We ran HSE06 on Pb-site Ir in galena (lead sulfide) (Fm-3m, #225) (μi = μi(pure element) for every species) (remark: a hybrid suits this metal reservoir poorly; not checked against measurements) and found that its formation energy for EF in the middle of the band gap is 1.73 eV, its favored charge state for the Fermi level at the gap center is 1 e and its defect formation energy ΔHD,q (q = +1, EF = EV) is 1.33 eV.
We ran HSE06 on interstitial Mg in rock-salt lead selenide (Fm-3m, #225) (μi = μi(pure element) for every species) (remark: a lower state may be missing; not checked against measurements) and found that its formation energy for EF in the middle of the band gap is -0.54 eV, its favored charge state for the Fermi level at the gap center is 2 e and its defect formation energy ΔHD,q (q = +2, EF = EV) is -1.26 eV.
When interstitial F in ordered Ga0.5Al0.5Sb (P-4m2, #115) (atomically ordered alloy, each species in equilibrium with its pure elemental phase) is calculated with HSE06 (remark: a lower state may be missing; not checked against measurements), the formation energy for EF in the middle of the band gap is -3.01 eV, the favored charge state for the Fermi level at the gap center is -1 e, the defect formation energy ΔHD,q (q = +1, EF = EV) is -2.65 eV and the defect formation energy ΔHD,q (q = -1, EF = EV) is -2.47 eV.
When I on Te's site in Mg3CdTe4 (P-43m) (an ordered alloy, with the pure elements as reservoirs) is calculated with rev-vdW-DF2 with HSE06 band edges (remark: not checked against measurements), the formation energy for EF in the middle of the band gap is 0.10 eV and the favored charge state for the Fermi level at the gap center is 1 e.
We ran rev-vdW-DF2 with HSE06 band edges on Ge-site Na in ordered GeSe0.75S0.25 (P-1, #2) (chemically ordered alloy, 2i position bonded to 1 sulfur and 2 selenium atoms at 2.53 Å on average, referenced to the pure elemental phases) (remark: not checked against measurements) and found that its formation energy for EF in the middle of the band gap is -1.28 eV and its favored charge state for the Fermi level at the gap center is -1 e.
We ran r²SCAN+rVV10 with HSE06 band edges on interstitial Au in cristobalite-like GeSe2 (I-42d) (with the pure elements as reservoirs) (remark: a lower state may be missing; not checked against measurements) and found that its formation energy for EF in the middle of the band gap is 0.81 eV and its favored charge state for the Fermi level at the gap center is 1 e.
We ran r²SCAN with HSE06 band edges on interstitial N in InAl3As4 (P-43m) (an ordered alloy, with the pure elements as reservoirs) (remark: a lower state may be missing; not checked against measurements) and found that its formation energy for EF in the middle of the band gap is 1.91 eV and its favored charge state for the Fermi level at the gap center is -1 e.
We ran rev-vdW-DF2 with HSE06 band edges on Ge-site vanadium in alpha-quartz germanium dioxide (μi = μi(pure element) for every species) (remark: not checked against measurements) and found that its formation energy for EF in the middle of the band gap is -3.01 eV and its favored charge state for the Fermi level at the gap center is 1 e.
We ran r²SCAN with HSE06 band edges on interstitial Ar in ordered Hf0.5Zr0.5O2 (Cmmm, #65) (μi = μi(pure element) for every species) (remark: a lower state may be missing; not checked against measurements) and found that its formation energy for EF in the middle of the band gap is 6.18 eV and its favored charge state for the Fermi level at the gap center is 0.00 e.
We ran rev-vdW-DF2 with HSE06 band edges on interstitial Ar in ordered InAs0.25P0.75 (P-43m, #215) (atomically ordered alloy, each species in equilibrium with its pure elemental phase) (remark: a lower state may be missing; not checked against measurements) and found that its formation energy for EF in the middle of the band gap is 3.42 eV and its favored charge state for the Fermi level at the gap center is 0.00 e.
When Zn-site Pd in zinc telluride (μi = μi(pure element) for every species) is calculated with HSE06 (remark: a hybrid suits this metal reservoir poorly; not checked against measurements), the formation energy for EF in the middle of the band gap is 1.22 eV, the favored charge state for the Fermi level at the gap center is -1 e, the defect formation energy ΔHD,q (q = +1, EF = EV) is 1.55 eV, the defect formation energy ΔHD,q (q = 0, EF = EV) is 1.61 eV, the defect formation energy ΔHD,q (q = -1, EF = EV) is 2.38 eV and the defect formation energy ΔHD,q (q = -2, EF = EV) is 3.98 eV.
We ran rev-vdW-DF2 with HSE06 band edges on Ta-site Fe in B-tantalum pentoxide (μi = μi(pure element) for every species) (remark: not checked against measurements) and found that its formation energy for EF in the middle of the band gap is 6.99 eV and its favored charge state for the Fermi level at the gap center is -2 e.
We ran HSE06 on Al-site Pb in Al7BN8 (Cm, #8) (ordered alloy, Wyckoff position 4b coordinated by 4 N atoms at 1.90 Å on average, using elemental reservoirs) (remark: not checked against measurements) and found that its formation energy for EF in the middle of the band gap is 6.37 eV, its favored charge state for the Fermi level at the gap center is 1 e, its defect formation energy ΔHD,q (q = +1, EF = EV) is 3.85 eV, its defect formation energy ΔHD,q (q = 0, EF = EV) is 7.04 eV, its defect formation energy ΔHD,q (q = -1, EF = EV) is 10.47 eV and its defect formation energy ΔHD,q (q = -3, EF = EV) is 20.39 eV.
We ran r²SCAN with HSE06 band edges on Hf-site Ag in hafnium oxide (P4_2/nmc, #137) (at the chemical-potential limit giving the lowest formation energy, Δμ(Ag) = 0 eV, Δμ(Hf) = -9.07 eV (elemental references)) (remark: not checked against measurements) and found that its formation energy for EF in the middle of the band gap is 0.52 eV.
When Br on O's site in wurtzite BeO (P63mc) (with the pure elements as reservoirs) is calculated with r²SCAN with HSE06 band edges (remark: not converged with the cell's size; not checked against measurements), the formation energy for EF in the middle of the band gap is 8.82 eV and the favored charge state for the Fermi level at the gap center is 1 e.
We ran HSE06 on Sb-site I in ordered AlSb0.5As0.5 (P-4m2, #115) (atomically ordered alloy, each species in equilibrium with its pure elemental phase) (remark: not checked against measurements) and found that its formation energy for EF in the middle of the band gap is 1.15 eV, its favored charge state for the Fermi level at the gap center is 2 e, its defect formation energy ΔHD,q (q = +2, EF = EV) is -0.19 eV and its defect formation energy ΔHD,q (q = 0, EF = EV) is 2.09 eV.